Computed values

With r²SCAN+rVV10, we obtain for (1,3-cyclohexadiene)(p-cymene)ruthenium adsorbed on a full inhibitor layer of (dimethylamino)trimethylsilane (bound by SiMe3(NMe2) → SiC5H14N* + ½ H2; 1.9 per nm²), less one molecule per cell, on Ru (0001), bare (surface cell area 1.57 nm²) (remark: not checked against measurements) an energy change on adsorption of the intact molecule (negative if bound) of -2.11 eV.
Calculations on tricarbonyl(trimethylenemethane)ruthenium adsorbed on a full inhibitor layer of tris(dimethylamino)(methyl)silane (bound by SiMe(NMe2)3 + H* → SiC5H15N2* + C2H7N; 1.4 per nm²) on amorphous SiO₂ with 4.1 OH/nm² (surface cell area 1.45 nm²) with ωB97M-V//r²SCAN+rVV10 (remark: not checked against measurements; one patch of a glass that a learned potential made; the slab has a lower form) yield an energy change on adsorption of the intact molecule (negative if bound) of -0.69 eV.